Simulation summary

compound & symmetry & case & method & result \\
\hline
B1 Be1 Ti1 & #194 & spin-orbit: if heavy & DFT-r2SCAN & r2SCAN electron-phonon resistivity at 300 K in the lowest-resistivity direction, including any SOC correction 13.98 μΩ-cm; resistivity anisotropy ρ$_{max}$/ρ$_{min}$ (r2SCAN, with any spin-orbit correction) 1.01; r2SCAN Ziman electron-phonon resistivity at 77 K, SOC-corrected where applicable 0.78 μΩ-cm; temperature coefficient of resistivity (TCR) due to electron-phonon scattering at 300 K 0.478 % per K; Drude relaxation time at 300 K (r2SCAN, with any spin-orbit correction) 12.1 fs; Drude plasma energy at the r2SCAN level, with any correction for the spin-orbit interaction 5.37 eV \\
Ag3 S2 Tl1 & #164 & - & DFT-r2SCAN & bulk modulus K 18 GPa \\
Al2 Ge1 O6 Sr1 & #148 & - & DFT-r2SCAN & bulk modulus K 128 GPa \\
Hf1 Mg2 N6 Zr3 & #12 & wavelength: 555, thickness: 200 & PBEsol, for the best-conducting or the mean polarisation & lowest plasmon energy for the most conductive or the average polarisation 1.77 eV \\